* bare w-ZnO(10-10), surface O atom (bonded to 2 Zn, and to Hf of the adsorbate; 0.1 Å below the adsorbate-free surface's top heavy atom) beside the adsorbed product of the step HfCl3* → HfCl2* + Cl* (earlier: HfCl4 dissociates at its bond to Cl), coverage 0.75 per nm²: r2SCAN+rVV10 (remark: the product may have lower forms) d_min(O–Zn) 1.98 Å, largest bond length d(O–Zn) 2.00 Å, O(surface)-Hf(adsorbate) bond distance 1.93 Å